When MgLa5 (P-62m, no. 189) is calculated with DFT (r2SCAN), the plasma frequency is 2.84 eV, the rms Fermi velocity is 2.67 ×10⁵ m/s, the resistivity times mean free path is 17.8 ×10⁻¹⁶ Ω m², the lowest plasma frequency is 2.77 eV, the highest plasma frequency is 2.98 eV and the resistivity times mean free path along best axis is 15.5 ×10⁻¹⁶ Ω m².
We ran DFT (r2SCAN) on AuPdLaSi2 (I-4m2, no. 119) and found that its permittivity at 633 nm (ε1) is 0.59 and its permittivity at 633 nm (ε2) is 14.
When Ga4Zn3PtSr2 (P-4m2, no. 115) is calculated with DFT (r2SCAN), the electrons per atom (filled shells, Pt 5d) is 9.1, the band centre from the Fermi level (filled shells, Pt 5d) is -3.32 eV, the electrons per atom (filled shells, Zn 3d) is 9.9, the band centre from the Fermi level (filled shells, Zn 3d) is -7.55 eV, the electrons per atom (filled shells, Ga 4s) is 1.5 and the band centre from the Fermi level (filled shells, Ga 4s) is -6.31 eV.
When Sr7HfB6O18 (R-3, no. 148) is calculated with DFT (r2SCAN), the distance to the next valence band is 0.00 eV.